DFT results

Calculations on Tl2NpO6 (space group Pbcn, orthorhombic) with r2SCAN meta-GGA (remark: the magnetic order is undecided) yield a maximum local magnetic moment of 0.99 μ_B, a magnetisation μ_0M of 0.00 T and a lowest energy among non-FM spin configurations, referenced to FM of -1 meV per magnetic atom.

Calculations on NiFe5In6O18 (space group P-62m, hexagonal) with r2SCAN+U+rVV10 (remark: the magnetic order is undecided) yield a maximum local magnetic moment of 3.88 μ_B, a magnetisation μ_0M of 0.20 T and a lowest energy among non-FM spin configurations, referenced to FM of -171 meV per magnetic atom.

With r2SCAN meta-GGA, we obtain for Sr3Cu2O4 (space group Cmcm, orthorhombic) a maximum local magnetic moment of 0.46 μ_B, a magnetisation μ_0M of 0.00 T, an absolute value of the spin polarization at E_F of 0.00 % and a lowest energy among non-FM spin configurations, referenced to FM of -78 meV per magnetic atom.

Calculations on Ca2Cu5Co4AuGe4O24 (space group Fddd, orthorhombic) with r2SCAN meta-GGA yield a maximum local magnetic moment of 0.58 μ_B, a magnetisation μ_0M of 0.06 T and a lowest energy among non-FM spin configurations, referenced to FM of 42 meV per magnetic atom.

Calculations on Ru2P2S (space group P21, monoclinic) with r2SCAN+rVV10 (remark: the magnetic order is undecided) yield a maximum local magnetic moment of 0.18 μ_B, a magnetisation μ_0M of 0.00 T, an absolute value of the spin polarization at E_F of 28 % and a lowest energy among non-FM spin configurations, referenced to FM of 0.0 meV per magnetic atom.

Calculations on Mn2Au2O5 (space group C2/m) with r2SCAN+U yield a maximum local magnetic moment of 3.35 μ_B, a magnetisation μ_0M of 0.00 T and a lowest energy among non-FM spin configurations, referenced to FM of -7 meV per magnetic atom.

With r2SCAN meta-GGA, we obtain for Mn2AlGe2 (space group Cmmm) a maximum local magnetic moment of 3.83 μ_B, a magnetisation μ_0M of 0.04 T, an absolute value of the spin polarization at E_F of 12 % and a lowest energy among non-FM spin configurations, referenced to FM of -100 meV per magnetic atom.

With r2SCAN+rVV10, we obtain for Mo3N4 (space group Pbcn) a maximum local magnetic moment of 0.79 μ_B, a magnetisation μ_0M of 0.00 T, an absolute value of the spin polarization at E_F of 0.00 % and a lowest energy among non-FM spin configurations, referenced to FM of -98 meV per magnetic atom.

With r2SCAN+rVV10, we obtain for K7Nb4Se12 (space group P-62m, hexagonal) (remark: the magnetic order is undecided) a maximum local magnetic moment of 0.64 μ_B, a magnetisation μ_0M of 0.05 T, an absolute value of the spin polarization at E_F of 100 % and a lowest energy among non-FM spin configurations, referenced to FM of 1 meV per magnetic atom.

With r2SCAN+rVV10, we obtain for CuTaF8 (space group P21/c, monoclinic) a maximum local magnetic moment of 1.18 μ_B, a magnetisation μ_0M of 0.00 T and a lowest energy among non-FM spin configurations, referenced to FM of -57 meV per magnetic atom.

With r2SCAN meta-GGA, we obtain for Y2Cr3Sn5 (space group Pmmn, orthorhombic) a maximum local magnetic moment of 3.22 μ_B, a magnetisation μ_0M of 0.18 T and an absolute value of the spin polarization at E_F of 12 %.

With r2SCAN meta-GGA, we obtain for Co3Sn2 (space group Pnma, orthorhombic) (remark: the magnetic order is undecided) a maximum local magnetic moment of 1.64 μ_B, a magnetisation μ_0M of 0.64 T, an absolute value of the spin polarization at E_F of 52 % and a lowest energy among non-FM spin configurations, referenced to FM of 3 meV per magnetic atom.

With r2SCAN+rVV10, we obtain for Rb7Li5Cd3Mn2Fe2Se14 (space group F222, orthorhombic) a maximum local magnetic moment of 4.18 μ_B, a magnetisation μ_0M of 0.00 T and a lowest energy among non-FM spin configurations, referenced to FM of -230 meV per magnetic atom.

Calculations on W2Mo2Mn3 (space group P6/mmm, hexagonal) with r2SCAN meta-GGA yield a maximum local magnetic moment of 2.57 μ_B, a magnetisation μ_0M of 0.00 T, an absolute value of the spin polarization at E_F of 0.00 % and a lowest energy among non-FM spin configurations, referenced to FM of -83 meV per magnetic atom.

With r2SCAN meta-GGA, we obtain for BaCr2Te4 (space group R-3m, rhombohedral) (remark: the magnetic order is undecided) a maximum local magnetic moment of 3.32 μ_B, a magnetisation μ_0M of 0.33 T, an absolute value of the spin polarization at E_F of 97 % and a lowest energy among non-FM spin configurations, referenced to FM of 1 meV per magnetic atom.

With r2SCAN meta-GGA, we obtain for Mn2Ga6P (space group P4/mmm, tetragonal) a maximum local magnetic moment of 1.65 μ_B, a magnetisation μ_0M of 0.00 T, an absolute value of the spin polarization at E_F of 0.00 % and a lowest energy among non-FM spin configurations, referenced to FM of -79 meV per magnetic atom.

With r2SCAN meta-GGA, we obtain for TaMoMnFe3 (space group P63mc, hexagonal) a maximum local magnetic moment of 2.80 μ_B, a magnetisation μ_0M of 0.00 T, an absolute value of the spin polarization at E_F of 0.00 % and a lowest energy among non-FM spin configurations, referenced to FM of -48.8 meV per magnetic atom.

Calculations on NiAl2O5 (space group P4/mmm) with r2SCAN+U yield a maximum local magnetic moment of 1.90 μ_B, a magnetisation μ_0M of 0.35 T, an absolute value of the spin polarization at E_F of 20 % and a lowest energy among non-FM spin configurations, referenced to FM of 11 meV per magnetic atom.

With r2SCAN meta-GGA, we obtain for HfFeP (space group Pnma, orthorhombic) a maximum local magnetic moment of 2.13 μ_B, a magnetisation μ_0M of 0.00 T, an absolute value of the spin polarization at E_F of 0.00 % and a lowest energy among non-FM spin configurations, referenced to FM of -49 meV per magnetic atom.

With r2SCAN+U+rVV10, we obtain for CuFeRh2O5 (space group P-6m2, hexagonal) (remark: the magnetic order is undecided) a maximum local magnetic moment of 3.66 μ_B and a magnetisation μ_0M of 0.00 T.

Calculations on Nb2CrZnB4 (space group Pmmm, orthorhombic) with r2SCAN meta-GGA yield a maximum local magnetic moment of 2.09 μ_B, a magnetisation μ_0M of 0.00 T, an absolute value of the spin polarization at E_F of 0.00 % and a lowest energy among non-FM spin configurations, referenced to FM of -71 meV per magnetic atom.

With r2SCAN meta-GGA, we obtain for KMn2H5 (space group Cmmm, orthorhombic) a maximum local magnetic moment of 3.56 μ_B, a magnetisation μ_0M of 0.00 T and a lowest energy among non-FM spin configurations, referenced to FM of -128 meV per magnetic atom.

With r2SCAN+rVV10, we obtain for CoRu2S6 (space group Pnnm, orthorhombic) a maximum local magnetic moment of 1.11 μ_B, a magnetisation μ_0M of 0.09 T, an absolute value of the spin polarization at E_F of 100 % and a lowest energy among non-FM spin configurations, referenced to FM of 26 meV per magnetic atom.

With r2SCAN+U, we obtain for NiFe3O5F (space group C2, monoclinic) a maximum local magnetic moment of 3.89 μ_B, a magnetisation μ_0M of 0.00 T and a lowest energy among non-FM spin configurations, referenced to FM of -201 meV per magnetic atom.